{"formula": "wurtzite zinc monoxide", "case": "Zn-site Cu (Cu_{Zn}), charge +1, 2 unpaired electrons, no free-carrier scattering, 1e20 defects/cm³", "xc": "PBEsol (partly with r²SCAN force constants) + T-matrix and Boltzmann transport", "remark": "the same calculation in r2SCAN missed its lab check on dopants that give free carriers; the defect's scattering is probably a little low; leaves out scattering by the defect's spin or reorientation; the change in the bonds probably reaches beyond the atoms calculated; from a small supercell, whose images affect the defect strongly; sensitive to a small gap between the defect's levels", "average inverse relaxation time for phonon-defect scattering at 1.5 THz (force-constant change ΔK only) [ns⁻¹]": 5.1, "average inverse relaxation time for phonon-defect scattering at 2 THz (force-constant change ΔK only) [ns⁻¹]": 23, "average inverse relaxation time for phonon-defect scattering at 3 THz (force-constant change ΔK only) [ns⁻¹]": 28, "average inverse relaxation time for phonon-defect scattering at 4 THz (force-constant change ΔK only) [ns⁻¹]": 22}
{"formula": "the reaction AlH2(Cp)* → AlH2* + (Cp)* on Al/Ru-terminated RuAl(110)", "xc": "RPBE//rev-vdW-DF2", "remark": "only an estimate, as no saddle converged; further bonds break past the saddle", "apparent activation barrier, referenced to the gas-phase reactant [eV]": -1.95}
{"formula": "C_Si–H complex near the interface between SiO₂ and the polar faces of 4H-SiC", "case": "6.4 Å into the 4H-SiC from interface 2, the C face, (000-1), of 4H-SiC against SiO2", "xc": "hybrid DFT (HSE06)", "remark": "one site in one model; not checked against measurements", "binding energy of H (positive for bound) referenced to the H interstitial 7.0 Å deep in 4H-SiC, EF at the conduction-band minimum of 4H-SiC [eV]": 0.84}
{"formula": "hydroxylated α-Al₂O₃(0001) surface with 5.1 terminal and 5.1 bridging OH groups per nm²", "case": "Cl atom (in BCl2; bonded to B; one of 2 alike) of reacted BCl3 (split into BCl2 (on O) and Cl (on Al)), coverage 0.73 per nm²", "xc": "PBEsol ΔSCF on r²SCAN+rVV10 geometries", "remark": "its lab check passed, but had no case like this; other products may be lower", "Cl 2p3/2 binding energy (referenced to the vacuum level of the adsorbate-free surface, calibrated to one measured line) [eV]": 204.83}
{"formula": "amorphous oxide with a metal composition of In:Ga:Zn = 3:2:1", "case": "O atom (bonded to 3 In and 1 Zn at 2.12 to 2.24 Å), defect-free, quenched sample 4", "xc": "HSE06 on r²SCAN geometries", "remark": "such values missed their lab check; a learned potential made the glass", "¹⁷O NMR quadrupolar coupling parameter C_Q [MHz]": 3.42}
{"formula": "amorphous oxide with a metal composition of In:Ga:Zn = 1:1:2", "case": "In atom (bonded to 4 O and 1 H; to 4 O without the defect; 2.15 Å from the defect) at an O vacancy with one H 2.2 Å away (charge -1; as H on metal; the missing O was bonded to 2 Ga and 1 Zn; the metals nearest to the vacant site are Ga at 1.6 Å, Zn at 1.7 Å, Ga at 2.7 Å, Zn at 3.1 Å and Zn at 3.2 Å)", "xc": "DFT (r2SCAN)", "remark": "not checked against measurements; a learned potential made the glass; metals trap two of the electrons, and in HSE06 such forms are almost never as stable as charge +1; includes a lasting rearrangement of the glass; without the cell's charged background, about 0.2 eV higher per unit of positive charge; with the core hole its sign may differ", "initial-state In 1s core-level binding energy shift relative to the In average in the defect-free film [eV]": 0.26, "initial-state In 1s core-level binding energy shift relative to the same atom in the defect-free structure [eV]": -0.18}
{"formula": "m-hafnium(IV) oxide", "case": "Ba–W defect pair (Ba_{Hf}–W_{Hf}), charge 0", "xc": "DFT (r2SCAN)", "atoms-in-molecules (AIM) charge of one oxygen atom 1.3 Å from the defect's center [e]": -1.19, "atoms-in-molecules (AIM) charge of one oxygen atom 1.5 Å from the defect's center [e]": -1.12, "atoms-in-molecules (AIM) charge of one oxygen atom 2.4 Å from the defect's center [e]": -1.18, "atoms-in-molecules (AIM) charge of one oxygen atom 2.6 Å from the defect's center [e]": -1.32, "atoms-in-molecules (AIM) charge of one oxygen atom 2.9 Å from the defect's center [e]": -1.27, "atoms-in-molecules (AIM) charge of one oxygen atom 3.0 Å from the defect's center [e]": -1.33}
{"formula": "diffusion of B along the (101̄3)[12̄10] symmetric tilt GB in hcp Ru", "xc": "DFT (PBEsol)", "remark": "the same calculation in r2SCAN missed its lab check", "diffusion activation energy along [12̄10], including any defect formation [eV]": 2.45, "diffusion activation energy along [303̄2̄], including any defect formation [eV]": 3.65, "activation energy in the easiest direction minus the bulk value [eV]": 0.64, "activation energy in the easiest direction minus the bulk value, plus the segregation energy [eV]": -1.43}
{"formula": "an O vacancy with added SH near the interface of amorphous Al2O3 on amorphous InGaZnO4", "case": "0.2 Å into the amorphous InGaZnO4 from interface 1", "xc": "hybrid DFT (HSE06)", "remark": "one site in one model; shallow levels aren't counted; the passivant doesn't stay bonded at the defect; a more oxidized form may be more stable", "stable charge state at the VBM of amorphous InGaZnO₄ [e]": 5}
{"formula": "diamond cubic elemental silicon", "case": "Bi–Pt defect pair (Bi_{Si}–Pt_{Si}), charge 0, spin 1/2, about Cs symmetry, nucleus: Si with 4 Si at 2.34 to 2.36 Å, 3.61 Å from the atom with the most spin, mean of 2 alike", "xc": "hybrid DFT (HSE06)", "remark": "the ground state is unsure; the isotropic part lacks core polarization", "weakest principal silicon-29 hyperfine coupling [MHz]": -12.9, "²⁹Si A-tensor principal component of second-largest magnitude [MHz]": -13.5, "²⁹Si HF tensor principal value Aii (largest in magnitude) [MHz]": -20.7}
{"formula": "magnesium monoxide", "sg": "Fm3̄m", "case": "Mg-site Mn (Mn_{Mg}), net spin 4 μB at charge +1 and 5 μB at charge 0", "xc": "HISS", "remark": "such values missed their lab check", "vertical emission energy for recombination of a conduction band electron with the defect in charge state +1 [eV]": 2.81, "vertical optical transition energy for electron ionization at q = 0 [eV]": 6.53, "vertical PL energy, valence band hole captured by the defect at q = 0 [eV]": 1.28, "optical ionization energy (vertical) for hole detrapping from charge +1 [eV]": 5.00}
{"formula": "reaction CoCp(CO)2* → Co(cyclo[CCHCHCHCH])(CO)2* + H* on Si-terminated CoSi2(111) precovered with 5.4 CH3 per nm²", "case": "1.49 nm² cell", "xc": "harmonic transition-state theory on RPBE//rev-vdW-DF2", "remark": "the surface itself rearranges; may be too fast, as any rise to the separated fragments isn't counted; the reactant is unbound in this method, so this means little", "decadic logarithm of the forward rate coefficient in s⁻¹ at 200 °C": 7.5, "decadic logarithm of the forward rate coefficient in s⁻¹ at 300 °C": 8.9, "decadic logarithm of the forward rate coefficient in s⁻¹ at 400 °C": 9.8}